DFT results

Task: estimate the DFT-r2SCAN result for tetragonal TiNi$_2$Al$_5$ (space group I4/mmm, No. 139).
Answer: density of states within about 0.2 eV of the Fermi level 0.297 states/eV per atom

Task: estimate the DFT-r2SCAN result for the (1 0 0) facet of orthorhombic MgHf$_2$In$_3$ (space group Cmmm, No. 65) (6.2 Å slab).
Answer: density of states within about 0.2 eV of the Fermi level 0.594 states/eV per atom

Task: estimate the mBEEF result for the (10-11) facet of trigonal La$_2$Pd$_6$Sn (space group P-3m1, No. 164) (3.9 Å slab).
Answer: density of states within about 0.2 eV of the Fermi level 0.395 states/eV per atom

Task: estimate the DFT-HSE06 result for the (11-20) surface of InGaTe (space group P3m1) (8.3 Å film).
Answer: density of states within about 0.2 eV of the Fermi level 0.159 states/eV per atom

Task: estimate the DFT-HSE06 result for a thin film exposing the (010) face of Ni$_3$AsS (~13 Å thick, indexed on the ordered crystal's axes, outermost S replaced by O).
Answer: density of states within about 0.2 eV of the Fermi level 0.429 states/eV per atom

Task: estimate the DFT-HSE06 result for the (110) surface of CaSc2In3 (space group P4/mmm) (10.1 Å film) (remark: doubtful).
Answer: density of states within about 0.2 eV of the Fermi level 0.445 states/eV per atom

Task: estimate the r²SCAN+SOC result for tetragonal Ce$_2$Pd$_2$Pb (space group P4/mbm, No. 127).
Answer: density of states within about 0.2 eV of the Fermi level 2.737 states/eV per atom

Q: What does DFT-r2SCAN give for a thin film exposing the (10-10) face of Ca$_2$YGa$_6$ (t$_{film}$ ≈ 13 Å, surface ∥ parent {11-20}_hex, Sr replacing the outermost Ca)?
A: The density of states within about 0.2 eV of the Fermi level is 0.474 states/eV per atom.

Q: What does vdW-DF2 give for rhombohedral BaLa$_2$Co (space group R-3m, No. 166)?
A: The density of states within about 0.2 eV of the Fermi level is 0.929 states/eV per atom and the mean Fermi velocity is 3.036 10⁵ m/s.

Task: estimate the DFT-r2SCAN result for the (1 0 0) facet of tetragonal GdCu$_2$Ge$_2$ (space group I4/mmm, No. 139) (8.1 Å slab).
Answer: density of states within about 0.2 eV of the Fermi level 0.435 states/eV per atom, spin polarisation near the Fermi level 29.55 % and largest spin moment on one atom 6.960 μB

Q: What does DFT-HSE06 give for VPd5Au2 (space group I4/mmm)?
A: The density of states within about 0.2 eV of the Fermi level is 0.363 states/eV per atom.

Q: What does vdW-DF2 give for the (10-10) facet of hexagonal CaZnIn (space group P-62m, No. 189) (18.8 Å slab)?
A: The density of states within about 0.2 eV of the Fermi level is 0.639 states/eV per atom.

Task: estimate the SCAN+rVV10 result for the (1 0 0) facet of orthorhombic NbCo$_5$ (space group Cmmm, No. 65) (7.1 Å slab).
Answer: density of states within about 0.2 eV of the Fermi level 0.619 states/eV per atom, spin polarisation near the Fermi level -12.76 % and largest spin moment on one atom 1.845 μB

Q: What does vdW-DF-C09 give for the (100) surface of LaIrAl3 (space group I4mm) (10.7 Å film)?
A: The density of states within about 0.2 eV of the Fermi level is 0.724 states/eV per atom.

Q: What does DFT-r2SCAN give for the (0 1 0) facet of orthorhombic Y$_3$Ni$_2$Si$_2$ (space group Immm, No. 71) (4.1 Å slab)?
A: The density of states within about 0.2 eV of the Fermi level is 0.913 states/eV per atom.

Task: estimate the WC result for the (1 0 0) facet of monoclinic PtAg$_2$ (space group P2/m, No. 10) (13.9 Å slab).
Answer: density of states within about 0.2 eV of the Fermi level 0.432 states/eV per atom

Q: What does BEEF-vdW give for the (0 1 0) facet of monoclinic La$_6$NO$_5$ (space group C2/m, No. 12) (16.3 Å slab)?
A: The density of states within about 0.2 eV of the Fermi level is 0.639 states/eV per atom.

Task: estimate the DFT (LDA) result for the (1 0 0) facet of tetragonal Mg$_2$ScZn (space group I4/mmm, No. 139) (9.0 Å slab).
Answer: density of states within about 0.2 eV of the Fermi level 0.666 states/eV per atom

Task: estimate the r²SCAN+SOC result for the (11-20) surface of Hf4AlC2Se (space group P-6m2) (8.3 Å film).
Answer: density of states within about 0.2 eV of the Fermi level 0.482 states/eV per atom

Task: estimate the r²SCAN+SOC result for the (1 1 0) facet of monoclinic Pd$_2$Au$_2$Ag$_3$ (space group C2/m, No. 12) (7.3 Å slab).
Answer: density of states within about 0.2 eV of the Fermi level 0.342 states/eV per atom

Task: estimate the DFT-HSE06 result for the (0 0 1) facet of orthorhombic ScAu$_2$Si (space group Cmcm, No. 63) (6.9 Å slab).
Answer: density of states within about 0.2 eV of the Fermi level 0.453 states/eV per atom

Q: What does DFT-HSE06 give for trigonal Ir$_2$Rh$_7$ (space group P-31m, No. 162)?
A: The density of states within about 0.2 eV of the Fermi level is 0.836 states/eV per atom.

Q: What does v2-sregTM give for the (11-20) facet of hexagonal YCuP (space group P-6m2, No. 187) (9.7 Å slab)?
A: The density of states within about 0.2 eV of the Fermi level is 0.596 states/eV per atom.

Task: estimate the LDA (VWN) result for the (0 0 1) facet of orthorhombic V$_2$Pt (space group Fmmm, No. 69) (5.9 Å slab).
Answer: density of states within about 0.2 eV of the Fermi level 1.494 states/eV per atom

Q: What does DFT (LDA) give for the (0 0 1) facet of orthorhombic Sr$_2$Ga$_3$ (space group Cmcm, No. 63) (8.6 Å slab)?
A: The density of states within about 0.2 eV of the Fermi level is 0.716 states/eV per atom.

Q: What does DFT-PBEsol give for the (1 0 1) facet of tetragonal Hf$_5$Ru$_4$Co (space group P4/mmm, No. 123) (6.3 Å slab)?
A: The density of states within about 0.2 eV of the Fermi level is 0.627 states/eV per atom.

Task: estimate the r²SCAN+SOC result for the (101) surface of Zr4AlAs (space group P4/mcc) (6.3 Å film).
Answer: density of states within about 0.2 eV of the Fermi level 0.958 states/eV per atom

Task: estimate the HISS result for the (1 0 0) facet of orthorhombic BiSb$_3$Te$_6$ (space group Imm2, No. 44) (6.5 Å slab) (remark: doubtful).
Answer: density of states within about 0.2 eV of the Fermi level 0.308 states/eV per atom

Task: estimate the DFT-PBEsol result for the (11-20) facet of trigonal diindium selenide (space group P-3m1, No. 164) (8.1 Å slab).
Answer: density of states within about 0.2 eV of the Fermi level 0.072 states/eV per atom

Task: estimate the DFT-PBEsol result for the (010) surface of WAlO4 (space group P21/c) (4.5 Å film).
Answer: density of states within about 0.2 eV of the Fermi level 0.205 states/eV per atom

Q: What does DFT-r2SCAN give for the (101) surface of Mg2HfZn3 (space group P4/mmm) (12.0 Å film)?
A: The density of states within about 0.2 eV of the Fermi level is 0.491 states/eV per atom.

Q: What does DFT-PBEsol give for the (10-10) facet of trigonal Ba$_2$PdSn$_6$ (space group P-3m1, No. 164) (17.8 Å slab)?
A: The density of states within about 0.2 eV of the Fermi level is 0.372 states/eV per atom.